{"compound": "Si", "space_group": "Fd-3m", "system": "interstitial Fe at the Frank partial of interstitial type, Burgers vector 1/3⟨111⟩, line along ⟨110⟩, fault plane (111), core structure: 5/7 ring, with every atom fourfold, one defect per 15.4 Å of line", "method": "HSE06 on r2SCAN geometries", "remark": "not checked against measurements", "thermodynamically stable defect charge state at the core, midgap Fermi level [e]": 1, "stable q (bulk site, EF − EV = Eg/2) [e]": 1, "(+1/0) transition level above the bulk valence band maximum for the defect in bulk material [eV]": 0.75}